Computed values

Crystal & Space group & System & Method & Remark & Result \\
\hline
TiCoSi & P2$_{1}$/m, monoclinic & (0 1 0) surface, thickness t = 3.6 Å & vdW-DF2 & - & vacuum work function 3.72 eV \\
SrCaPd$_{2}$O$_{6}$ & Amm2, orthorhombic & - & DFT-PBEsol & - & electron effective mass 1.07 mₑ \\
InGa$_{4}$BP$_{6}$ & Cm, monoclinic & - & r²SCAN-L & doubtful: it includes the strain energy of another functional's geometry & formation energy per atom -0.31 eV per atom \\
AgAsO3 & R-3 & - & r²SCAN+rVV10 & - & calculated max. energy gap near E$_{F}$ 1.001 eV; calculated HOMO-LUMO energy gap ΔE$_{HL}$ 1.001 eV \\
TaMoReS$_{6}$ & - & neutral Mo-on-S antisite defect (Mo$_{S}$) (next to 1 Re and 2 Ta) in a sheet, periodic cell with 27 atoms & DFT-PBEsol & doubtful & ionization energy 4.81 eV \\
MoRu$_{2}$Al & - & (110) thin film, approx. thickness 8 Å, Cu instead of the outermost Ru & DFT-HSE06 & - & calculated electronic band gap 0.00 eV \\
LaIrAl$_{2}$ & Cmcm, orthorhombic & (0 0 1) surface, thickness t = 14.6 Å & vdW-DF-C09 & doubtful: it includes the strain energy of another functional's geometry & surface energy 1.69 J/m2 \\
Sc$_{4}$C$_{2}$F & R$\bar{3}$m, rhombohedral & - & DFT-r2SCAN & - & a-axis length 3.317 Å; lattice parameter c 33.19 Å \\